Computed values

RbICl2 in R-3m was studied in HSE, where its calculated band-gap energy equals 3.11 eV.